Calculated properties

Bi2OS2(001) grown on Al5C3N(0001) by r2SCAN+rVV10 with HSE06 band edges => barrier height for holes going from Bi2OS2 to Al5C3N -0.52 eV, barrier height for electrons going from Al5C3N to Bi2OS2 -2.16 eV
XeF2(110) grown on Bi2Te3(0001) by r2SCAN+rVV10 with HSE06 band edges => barrier height for holes going from XeF2 to Bi2Te3 -2.66 eV, barrier height for electrons going from Bi2Te3 to XeF2 1.13 eV
Ge(100) grown on c-BN(100) by r2SCAN+rVV10 with HSE06 band edges => barrier height for holes going from Ge to BN 1.75 eV, barrier height for electrons going from BN to Ge -3.37 eV
cubic GaN(111)A grown on SiC(111)B [F-43m], coincidence cell 3 by HSE (remark: not checked against measurements) => barrier height for holes going from GaN to SiC -0.18 eV; vs observed: the interface of GaN with SiC: valence band offset = 0.48 eV (in size, (0001) face, type II, capacitance-voltage)
Ga2AsP(001) [zincblende (100)] grown on ZnSnP2(100), coincidence cell 4 by r2SCAN+rVV10 with HSE06 band edges (remark: not checked against measurements) => barrier height for holes going from Ga2AsP to ZnSnP2 0.14 eV, barrier height for electrons going from ZnSnP2 to Ga2AsP 0.18 eV
ZnAl2O4(111) grown on BiNbO4(010) by r2SCAN+rVV10 with HSE06 band edges (remark: this method missed its lab check) => barrier height for holes going from ZnAl2O4 to BiNbO4 -0.19 eV
RbErO2(0001) grown on 6H SiC(0001)B by r2SCAN+rVV10 with HSE06 band edges (remark: 4f levels left out) => barrier height for holes going from RbErO2 to SiC 0.44 eV, barrier height for electrons going from SiC to RbErO2 2.61 eV
MgSiAs2(001) grown on AlInAs2(001) [zincblende (100)], coincidence cell 2 by HSE (remark: not checked against measurements) => barrier height for holes going from MgSiAs2 to AlInAs2 -0.18 eV, barrier height for electrons going from AlInAs2 to MgSiAs2 0.16 eV
IrSb3(110) grown on BP(110) by r2SCAN+rVV10 with HSE06 band edges => barrier height for holes going from IrSb3 to BP 0.96 eV, barrier height for electrons going from BP to IrSb3 -0.29 eV
cubic C(110) grown on BiSe2(100) by r2SCAN+rVV10 with HSE06 band edges => barrier height for holes going from C to BiSe2 -1.39 eV, barrier height for electrons going from BiSe2 to C 3.22 eV
I-42d ZnSnAs2(101) on I-42d AgInS2(101), fit 2 by r2SCAN+rVV10 (remark: this method missed its lab check) => barrier height for holes going from ZnSnAs2 to AgInS2 0.35 eV, barrier height for electrons going from AgInS2 to ZnSnAs2 -0.17 eV
Bi2Te2Se(0001) grown on MgSe(100) by r2SCAN+rVV10 with HSE06 band edges (remark: this method missed its lab check) => barrier height for holes going from Bi2Te2Se to MgSe -0.16 eV, barrier height for electrons going from MgSe to Bi2Te2Se -2.46 eV
BeTe(110) grown on Bi2Te3(0001) by r2SCAN+rVV10 with HSE06 band edges => barrier height for holes going from BeTe to Bi2Te3 0.00 eV, barrier height for electrons going from Bi2Te3 to BeTe 2.30 eV
K2PdCl6(111) grown on Bi2Te3(0001) by r2SCAN+rVV10 with HSE06 band edges => barrier height for holes going from K2PdCl6 to Bi2Te3 -1.79 eV, barrier height for electrons going from Bi2Te3 to K2PdCl6 0.26 eV
LaAsTe(001) grown on Ba5Sb4(001) by r2SCAN+rVV10 with HSE06 band edges (remark: this method missed its lab check) => barrier height for holes going from LaAsTe to Ba5Sb4 -0.18 eV
cubic CuI(110) grown on trigonal SiO2(01-11) by r2SCAN+rVV10 with HSE06 band edges => barrier height for holes going from CuI to SiO2 3.79 eV, barrier height for electrons going from SiO2 to CuI -1.52 eV